When an N atom (bonded to 2 H and N, and to Ti of the surface; one of 2 alike) of intact adsorbed N2H4 on hydroxylated (001) surface of anatase TiO2 with 4.7 terminal OH groups per nm² (adsorbate coverage of 0.78 per nm²) is calculated with r2SCAN on r2SCAN+rVV10 geometries (remark: the real surface's full reconstruction is left out), the ground-state q_Bader(N) is -0.81 e, the final-state Bader charge of N, including the core-hole charge is -0.94 e and the number of electrons gained by the adsorbate on core-hole formation from Bader analysis, which overestimates the charge transfer is 0.24.
When Pb on Si's site in α-quartz SiO2 (space group P3221) (charge -1, spin 1/2, about C1 symmetry, nucleus: O with 1 Si at 1.57 Å and 1 Pb at 2.11 Å, 2.11 Å from the atom with the most spin) is calculated with r2SCAN on HSE06 geometries, the ¹⁷O C_Q is -4.33 MHz and the Voronoi atomic spin population ρ is 0.061 electrons.
When the band of the up-and-down vibration of H bonded to three Mo (mixed with the in-plane vibration of H bonded to three Mo; one mode per cell) at the reacting site after the step SiH4 → SiH3* + H* on bare (110)-oriented Mo (1.1 nm² surface cell) is calculated with r2SCAN+rVV10 (remark: such values missed their lab check in r2SCAN+rVV10; the product may have lower forms), the band position (harmonic approximation) is 1227 cm^-1 and the harmonic wavenumber ν̃ of the deuterated analogue (D instead of H) is 872 cm^-1.
When a slab model of the orthorhombic Pca21 ZrO2 (100) surface (free-standing, 6 cation layers) (c-axis polarization, clean 1×2 cell, 1 substitutional Nb on Zr and 1 substitutional N on O per 51 Å² cell, dopants in the surface layer of cations) is calculated with r2SCAN on r2SCAN+rVV10 geometries (remark: not checked against measurements), the Nb incorporation energy from monoclinic NbON with monoclinic ZrO2 formed is -0.200 eV per Nb and the vacuum-level step change ΔΔE_vac (doped minus undoped, dopant side minus opposite side) is -0.21 eV.
When the β-Si3N4(0001) surface with OH and NH densities of 6.0 and 6.0 per nm², after 0.7 HCl per nm² were adsorbed (1.50 nm² supercell) is calculated with r2SCAN+rVV10 (remark: the starting surface has a lower form), the mean Bader charge (added Cl held by hydrogen bonds alone) is -0.73 e.
We ran HSE06 on r2SCAN geometries on an O atom (bonded to 1 In, 1 Ga and 2 Zn; 2.90 Å from the defect) at an O vacancy holding two H (charge 0; as two H on metals; the missing O was bonded to 1 In and 2 Zn; nearest metals Zn at 2.0 Å, In at 2.0 Å, Zn at 2.3 Å, In at 3.2 Å and Ga at 3.5 Å) in amorphous In-Ga-Zn oxide (In:Ga:Zn = 3:1:2) (remark: such values missed their lab check; a learned potential made the glass; the sign means little, as η is near 1) and found that its ¹⁷O QCC (C_Q) is -1.87 MHz.
When the reaction Ir(MeCp)(chd)* → Ir(cyclo[CH2CHCHCHCHCH])(MeCp)* + H* on Ir(211) precovered with 7.7 O per nm² (1.82 nm² cell, chd: 1,3-cyclohexadiene) is calculated with r2SCAN+rVV10//rev-vdW-DF2 (remark: the same calculation in rev-vdW-DF2 missed its lab check on clean surfaces' barriers; the barrier may be far too high, as the path may not begin at the reactant's lowest pose), the transition-state energy relative to the gas-phase reactant is -2.24 eV.
We ran HSE on a Ta-for-Al substitution in tetragonal Al2SbAs (space group P-4m2) (ordered alloy) and found that its lowest stable charge state q is 0.00 e.
When the elementary step HfH(NH)F* → HfHF* + NH* on HfN(100) with mixed Hf/N termination is calculated with harmonic transition-state theory on rev-vdW-DF2 (remark: this method missed its lab check on barriers), the log10(k_1/s⁻¹), forward step, T = 200 °C is -12.5, the log10(k_1/s⁻¹), forward step, T = 300 °C is -8.1, the log10(k_1/s⁻¹), forward step, T = 400 °C is -5.0 and the log10 of the reverse rate constant in s⁻¹ at 300 °C, per site at unit coverages is 8.2.
We ran HSE06 + Boltzmann transport with a constant mean free path on orthorhombic Lu7Pd2Te2 (space group Imm2) (r2SCAN-optimized geometry with lattice parameters a < c < b) (remark: not checked against measurements) and found that its Δρ_⊥/ρ_0 (orbital, averaged over three axes, Bλ = 100 T·nm) is 2.2 %, its Δρ_⊥/ρ_0 (orbital, averaged over three axes, Bλ = 1000 T·nm) is 80 %, its longitudinal Lorentz-force magnetoresistance Δρ/ρ_0 (three-axis mean, B × mean free path = 100 T nm) is 1.0 % and its longitudinal Lorentz-force magnetoresistance Δρ/ρ_0 (three-axis mean, B × mean free path = 1000 T nm) is 30 %.
When Be on B's site next to Si on B's site in h-BN (space group P63/mmc) (at the measured lattice, charge -1, spin 1/2, about C1 symmetry, nucleus: N with 2 B at 1.42 to 1.43 Å and 1 Si at 1.70 Å, 1.7 Å from the atom with the most spin) is calculated with PBEsol on HSE06 geometries (remark: this charge is never the stable one), the ¹⁴N isotropic hyperfine coupling constant is 19.4 MHz, the axial part b of the ¹⁴N hyperfine interaction (A∥ = a_iso + 2b) is 2.48 MHz, the ¹⁴N quadrupole coupling constant e²qQ/h is -1.07 MHz and the Voronoi atomic spin population ρ is 0.051 electrons.
We ran HSE on a Ga vacancy in the interface region of an Al2O3 overlayer on Ga-terminated GaAs(001) (site 6.1 Å inside GaAs from interface 1, where the upper (001) face of GaAs, terminated by cations, meets Al2O3, with 4 As nearest neighbours) (remark: one site in one model; a metastable level; not converged with the cell's size; a broken-symmetry spin state; this method missed its lab check) and found that its thermodynamic charge-state transition energy (-1/-2) from the valence band top of GaAs is 0.26 eV, its E_CBM(GaAs) − ε(-1/-2) is 0.99 eV, its E_t − E_v (-1/-2), a-Al2O3 is 2.99 eV and its energy from the -1/-2 transition level up to the amorphous Al2O3 CBM is 2.45 eV.
When diffusion of the pair of substitutional Al and a vacancy on Si sites along the (110) twin boundary in MnP-type NiSi is calculated with RPBE (remark: not checked against measurements), the barrier height for diffusive migration along [001] is 1.60 eV, the barrier height for diffusive migration along [1-10] is 1.60 eV, the migration barrier along the easiest direction, referenced to bulk is 0.26 eV and the migration barrier in the easiest direction minus the bulk's, plus the segregation energy is -0.57 eV.
When Cl trapped at a vacancy of Pd in Pd2Si (space group P-62m) (the lowest of the inequivalent Pd sites, Cl next to 6 Pd and 5 Si, host Si displaced off the lattice sites) is calculated with r²SCAN, the QTAIM atomic charge q(Cl) is -0.54 e and the V_Bader(Cl) is 18.4 Å3.
We ran r2SCAN+rVV10//rev-vdW-DF2 on the reaction Ti(N(CH3)2)3(Cp)* → Ti(cyclo[CCHCHCHCH])(N(CH3)2)3* + H* on Si-terminated C54-TiSi2(111) precovered with 8.8 Cl per nm² (1.82 nm² cell) (remark: the same calculation in rev-vdW-DF2 missed its lab check on clean surfaces' barriers; the surface itself rearranges; the layer rearranges into a lower form than its reference; an adsorbed state may be short-lived; counts from the reactant's rearranged layer; the top may be too high, as its layer is in a higher form than the reactant's; may include a further rebuilding of the surface) and found that its E_TS − E_IS, with the adsorbed reactant as initial state is 2.92 eV.
When an In atom (with a share of the trapped electrons; neighbours O at 2.10, 2.24, 2.25 and 2.33 Å; nearest metal Zn at 2.58 Å; 2.61 Å from the defect) at interstitial H (charge -1; as a hydroxyl; nearest metals In at 2.5 Å, In at 2.6 Å, In at 2.6 Å, Ga at 2.7 Å and Zn at 3.0 Å) in amorphous In-Ga-Zn oxide (In:Ga:Zn = 5:1:3) is calculated with r²SCAN (remark: not checked against measurements; a learned potential made the glass; it may ionize in a larger cell; metals trap two of the electrons, and in HSE06 such forms are almost never as stable as charge +1; without the cell's charged background, about 0.2 eV higher per unit of positive charge; with the core hole its sign may differ), the ΔE_B(In 1s, initial state) with respect to the pristine-film In average is 0.30 eV and the ΔE_B(In 1s, initial state) with respect to the same site in the defect-free cell is -0.03 eV.
We ran RPBE//rev-vdW-DF2 on Al(CH3)2 adsorbed on the mixed aluminum/iridium-terminated (110) face of IrAl already covered with 9.8 fluorine atoms per square nanometer (supercell area of 1.02 nm²) (remark: the same calculation in rev-vdW-DF2 missed its lab check on clean surfaces; the surface itself rearranges; an adsorbed state may be short-lived; the layer has a lower arrangement that the search missed; the search may have missed a lower arrangement of the layer; may include a further rebuilding of the surface) and found that its formation energy E_f with respect to solid aluminum and gaseous CH4 and H2 is -0.96 eV.
When a suspended 6-cation-layer-thick TiO2 membrane cut parallel to the (101) plane of anatase (I41/amd) (2×1 cell, bare, 2 Y on Ti sites and 1 O vacancy per 39 Å² cell, dopants in the outermost cation layer) is calculated with one-shot HSE06 on r2SCAN+rVV10 orbitals and geometries (remark: not checked against measurements), the solution energy (taking up bixbyite Y2O3 and giving off rutile TiO2) is 0.751 eV per Y.
We ran ωB97M-V/C-PCM//B3LYP-D4 on hydrolytic Si–N scission by the acid H3O⁺(aq) in a Si(NH2)2(OH)-NHSiH3 cluster representing silicon nitride (with 2 extra explicit water molecules and 1 M etchant, via an associative route) (remark: this method missed its lab check; in ωB97M-V/SMD it lies below a neighboring minimum, so is no barrier from that side) and found that its Gibbs free energy of TS3 (Si-O bond formation) relative to the separated reactants at 25 °C is -51.7 kJ/mol.
When an In atom (bonded to 6 O at 2.08 to 2.33 Å) in amorphous indium-gallium oxide (1:5 In:Ga) (undefected host, quenched structure no. 5) is calculated with HSE06 on r2SCAN geometries (remark: such values missed their lab check, which had only other elements; a learned potential made the glass), the ¹¹⁵In quadrupolar coupling constant C_Q is -170 MHz.
We ran DD-PBE0 on HSE06 geometries on F on O's site next to Mg on Hf's site in monoclinic HfO2 (space group P21/c) (charge 0, spin 1/2, on the O site with 3 Hf at a mean 2.08 Å, about C1 symmetry, nucleus: Hf with 7 O at 2.03 to 2.22 Å, 2.17 Å from the atom with the most spin) (remark: this charge is never the stable one; the isotropic part lacks core polarization) and found that its isotropic component of the ¹⁷⁷Hf hyperfine tensor is -18.7 MHz and its dipolar ¹⁷⁷Hf hyperfine coupling constant T (A∥ = a_iso + 2T) is -0.80 MHz.
We ran HISS on H interstitial close to the Si(001)/HfSiO4 interface (0.2 Å into the amorphous HfSiO4 from interface 2, the lower (001) face of Si against HfSiO4, bonded to 1 O at charge +1, bonded to 1 Si at charge -1, Fermi level at the VBM of Si, against H2 molecules) (remark: one site in one model; not checked against measurements) and found that its formation energy (q = 0) is 0.53 eV and its formation energy (q = -1) is 1.59 eV.
We ran r²SCAN on an In atom (bonded to 6 O; 3.66 Å from the defect) at interstitial H (charge +1; as a hydroxyl; nearest metals Ga at 2.5 Å, In at 2.6 Å, In at 2.9 Å, In at 3.0 Å and In at 3.1 Å) in amorphous indium-gallium oxide (3:1 In:Ga) (remark: not checked against measurements; a learned potential made the glass; without the cell's charged background, about 0.2 eV higher per unit of positive charge; with the core hole its sign may differ) and found that its ΔE_B(In 1s, initial state) with respect to the pristine-film In average is 0.48 eV and its ΔE_B(In 1s, initial state) with respect to the same site in the defect-free cell is 0.08 eV.
When the aqueous oxidation of the Si-Si bond of SiH(OH)-SiH2 in the ring SiH(OH)(SiH2)5 (a cluster model of amorphous silicon) by peracetic acid (3 further explicit waters, etchant at 1 mol/L, multistep oxidation) is calculated with LC-ωPBE-D3(BJ)/SMD//B3LYP-D4 (remark: this method missed its lab check), the Gibbs free energy barrier at 25 °C (largest rise from the reactants or any preceding minimum) is 94.0 kJ/mol and the per-bond log10 TST rate (rate in s⁻¹) for 1 M etchant at T = 25 °C is -3.7.
When Ti impurity at the Σ9 (114)[1-10] symmetric tilt grain boundary in body-centered cubic W (one segregated atom for every 0.85 nm² of boundary) is calculated with RPBE (remark: the same calculation in r2SCAN missed its lab check), the segregation energy at the most stable site, relative to a substitutional site in bulk W (negative = favorable segregation) is -0.44 eV.
We ran HISS on a Li-for-Ga substitution paired with a Mg-for-Ga substitution in hexagonal GaN (total magnetic moment 1 μB for q = -2 and 0 μB for q = -3) (remark: the pair isn't bound at some charges; from an extrapolated curve; such barriers missed their lab check, and real ones can be far lower) and found that its classical barrier for hole capture at charge state -3 (configuration-coordinate diagram) is 1.33 eV.
We ran r²SCAN on Ti at the Σ11 (332)[1-10] symmetric tilt grain boundary in fcc Al (one solute atom per 1.12 nm²) (remark: only its sign was checked against measurements; may depend on the cell's size) and found that its change in Griffith work of interfacial separation per solute atom (Rice-Wang, negative if embrittling), solute kept at the site where cleavage finds it is 0.55 eV and its ΔW_sep (solute at its as-cleaved surface site) is 0.08 J/m².
When the reaction I* + H* → HI(g) (recombinative desorption) at the two atoms of one dimer (Si-I and Ge-H) on otherwise H-terminated Si(001)-(2×1) (2.36 nm² supercell) is calculated with r2SCAN+rVV10, the zero-point energy correction to the reaction energy to the separated products is -0.09 eV.
When the gas-phase oxidative addition Ru(C2H5)Cp(CO) + HBr → RuH(C2H5)CpBr(CO) is calculated with PW6B95-D3(BJ)//ωB97X-D3(BJ) (remark: the same calculation in ωB97M-V missed its lab check on transition metals' reaction enthalpies; a species has a lower, rearranged form), the 298 K reaction enthalpy is -58.5 kJ/mol.
We ran r²SCAN on a Ga atom (bonded to 5 O; 2.90 Å from the defect) at an O vacancy holding one H (charge -1; as H on metal; the missing O was bonded to 2 Ga and 1 Zn; nearest metals Zn at 1.6 Å, Ga at 1.7 Å, Ga at 1.9 Å, Ga at 3.2 Å and Ga at 3.2 Å) in a-In–Ga–Zn–O with cation ratio In:Ga:Zn = 1:4:1 (remark: not checked against measurements; a learned potential made the glass; metals trap two of the electrons, and in HSE06 such forms are almost never as stable as charge +1; without the cell's charged background, about 0.2 eV higher per unit of positive charge; with the core hole its sign may differ) and found that its ΔE_B(Ga 1s, initial state) with respect to the pristine-film Ga average is -0.62 eV and its ΔE_B(Ga 1s, initial state) with respect to the same site in the defect-free cell is -0.42 eV.
We ran rev-vdW-DF2//r2SCAN+rVV10 on the reaction Al(dmae)3* → Al vacancy + Al(dmae)3(g) (dmae = 2-dimethylaminoethoxide) at a top Al atom (originally bonded to 3 F and 3 O) on fluorinated α-Al2O3(0001), with 10.2 F per nm² (in a rebuilt form of the surface, 1.37 nm² cell) (remark: not checked against measurements; the surface has many rebuilt forms, and lower ones may exist) and found that its desorption energy (E_des) of the etch product is 6.47 eV.
When the reaction Al(CH3CH(CH2)CH3)2(Cp)* → Al(CH3CH(CH2)CH3)(Cp)* + CH3CH(CH2)CH3* on Al/Cu-terminated θ-CuAl2(101) is calculated with optB88-vdW//rev-vdW-DF2 (remark: the same calculation in rev-vdW-DF2 missed its lab check), the E_TS − E_IS, with the adsorbed reactant as initial state is 0.45 eV and the transition-state energy relative to the gas-phase reactant is -1.13 eV.